- Ti2CrRh (Fm-3m): r2SCAN bulk modulus 158 GPa
- Zn4MnSe5 (Cm): HSE06 calculated least direct gap 2.53 eV